First-principles data

## TiHf₂Mg₂ (I4/mmm, tetragonal)
r2SCAN+SOC results
DOS near EF (about ±0.4 eV): 0.719 states/eV per atom

## SnAg₄Se₅ (I4/m, tetragonal), neutral Ag on the Sn site, cell size N_atoms = 40
r²SCAN results
DOS near EF (about ±0.4 eV): 0.435 states/eV per atom

## SnGa₃V₁₂ (Pmmm, orthorhombic), neutral vanadium on the Ga site (site 1 of 2), cell size N_atoms = 32
r²SCAN results
DOS near EF (about ±0.4 eV): 1.218 states/eV per atom

## AlMn₂Ti (P4/mmm, tetragonal), Co substituting for Mn, 1 in every 16 substituted
GGA-PBEsol results
DOS near EF (about ±0.4 eV): 0.725 states/eV per atom
spin polarization around the Fermi energy: -53.92 %
net μ_spin per cell: 20.85 μ_B
maximum local spin moment: 1.737 μ_B

## Ba2CuGa3Ge4 (P-4m2), La substituting for Ba, 10% La
r²SCAN results
remark: doubtful
DOS near EF (about ±0.4 eV): 0.260 states/eV per atom

## Co₂Nb (Fd3̄m, cubic), Cr substituting for Nb, 1 in every 8 substituted
r²SCAN results
DOS near EF (about ±0.4 eV): 1.062 states/eV per atom
spin polarization around the Fermi energy: -11.63 %
maximum local spin moment: 3.137 μ_B

## CaF2-type nickel disilicide, Ti substituting for Si, 1 in every 16 substituted
SCAN results
DOS near EF (about ±0.4 eV): 0.288 states/eV per atom

## Ge₃SiC (Cm, monoclinic), B substituting for C (next to 3 Ge and 1 Si), 1 in every 6 substituted
GGA-PBEsol results
DOS near EF (about ±0.4 eV): 0.090 states/eV per atom

## L12 Rh₃Nb, Sb substituting for Nb, 11.1% Sb substitution
HSE06 results
DOS near EF (about ±0.4 eV): 0.398 states/eV per atom

## iridium, substitutional Zr, 1 in every 27 substituted
HSE03 results
DOS near EF (about ±0.4 eV): 0.707 states/eV per atom

## Cd₂MgIr₄Si (Amm2, orthorhombic)
GGA-PBEsol results
DOS near EF (about ±0.4 eV): 0.444 states/eV per atom
enthalpy of mixing ΔH_mix from the I4/mmm end members Ir₄Cd₃Si and Ir₄Mg₃Si: -13.57 meV per atom

## La2NiGa10 (I4/mmm), neutral Ga vacancy (site 1 of 4), 26-atom cell
GGA-PBEsol results
DOS near EF (about ±0.4 eV): 0.326 states/eV per atom

## AgCo₄Ta (F4̄3m, cubic), neutral Ag on the Ta site, cell size N_atoms = 24
HISS results
DOS near EF (about ±0.4 eV): 0.298 states/eV per atom
spin polarization around the Fermi energy: 2.00 %
net μ_spin per cell: 28.49 μ_B
maximum local spin moment: 2.116 μ_B

## Re₃TaS₄Te₄ (R3m, rhombohedral), Sb substituting for Ta, 1 in every 4 substituted
r2SCAN+SOC results
DOS near EF (about ±0.4 eV): 0.383 states/eV per atom

## AuPdRhZr (Pmmm, orthorhombic), Ag substituting for Pd, 1 in every 8 substituted
GGA-PBEsol results
DOS near EF (about ±0.4 eV): 0.566 states/eV per atom

## GaNb₃C₂ (P6₃/mmc, hexagonal), Si substituting for Ga, 1 in every 8 substituted
HSE06 results
DOS near EF (about ±0.4 eV): 0.215 states/eV per atom

## triiron tetraoxide (I4₁/amd, tetragonal), Os substituting for Fe (6-fold site), 1 in every 12 substituted
TASK results
DOS near EF (about ±0.4 eV): 0.481 states/eV per atom
spin polarization around the Fermi energy: -99.60 %
net μ_spin per cell: 52 μ_B
maximum local spin moment: 4.095 μ_B

## LaPdGa (P-6m2), In substituting for Ga, 1 in 12
TM results
DOS near EF (about ±0.4 eV): 0.795 states/eV per atom

## Co₄FeCr (P1̄, triclinic)
r²SCAN results
remark: doubtful: the cells may be in different spin or electronic states, so their differences needn't come from the stated change
DOS near EF (about ±0.4 eV): 0.782 states/eV per atom

## Mg3Ir2CuIn3 (P-62m)
r²SCAN results
DOS near EF (about ±0.4 eV): 0.386 states/eV per atom

## Pd₁₂FeTi₃ (P6̄m2, hexagonal)
GGA-PBEsol results
DOS near EF (about ±0.4 eV): 0.577 states/eV per atom
spin polarization around the Fermi energy: -16.47 %
maximum local spin moment: 3.453 μ_B

## L12 Rh₃Ti, In substituting for Ti, 1 in every 8 substituted
HSE12s results
DOS near EF (about ±0.4 eV): 0.562 states/eV per atom

## Al₆PtSr (P4/mmm, tetragonal)
OFR2 results
remark: doubtful
DOS near EF (about ±0.4 eV): 0.274 states/eV per atom

## Co₃Si (P6₃/mmc, hexagonal)
LDA results
DOS near EF (about ±0.4 eV): 1.388 states/eV per atom

## Al₂MoW₅ (P4̄m2, tetragonal)
revTPSS results
DOS near EF (about ±0.4 eV): 0.408 states/eV per atom

## Ga₂MnTa (P4/mmm, tetragonal), neutral Ga on the Ta site, cell size N_atoms = 32
r²SCAN results
DOS near EF (about ±0.4 eV): 0.403 states/eV per atom
spin polarization around the Fermi energy: -14.59 %
maximum local spin moment: 3.563 μ_B

## Al₂Au₄ScMg (R3̄m, rhombohedral), neutral Au vacancy defect (next to 4 Al, 6 Au, 3 Mg and 1 Sc), cell size N_atoms = 32
GGA-PBEsol results
DOS near EF (about ±0.4 eV): 0.404 states/eV per atom

## Al₆Fe (Cmcm, orthorhombic)
LAK results
DOS near EF (about ±0.4 eV): 0.287 states/eV per atom

## Ti (P6/mmm), Mn substituting for Ti (11-fold site), 1 in 36
r2SCAN+rVV10 results
DOS near EF (about ±0.4 eV): 1.046 states/eV per atom

## VW3N4 (Pmm2), Bi substituting for W (site 1 of 3), 1 in 12
TASK results
DOS near EF (about ±0.4 eV): 0.455 states/eV per atom

## Zn₂Pd₂Ca (P4/mbm, tetragonal), Ag substituting for Pd, 1 in every 12 substituted
GGA-PBEsol results
DOS near EF (about ±0.4 eV): 0.351 states/eV per atom

## Fe2SnBiO6 (R3), Ru substituting for Fe (3-fold site), 1 in 8
GGA-PBEsol results
remark: not the ground state
DOS near EF (about ±0.4 eV): 0.524 states/eV per atom
spin polarization around the Fermi energy: -82.63 %
net μ_spin per cell: 32 μ_B
maximum local spin moment: 3.654 μ_B